{"formula": "Al₃As₄Cd₄GaS₄", "sg": "R3m", "xc": "r²SCAN+rVV10", "remark": "doubtful: it includes the strain energy of another functional's geometry", "E_mix (ref. CdGaAsS and CdAlAsS, both R3m) [meV per atom]": 0.658}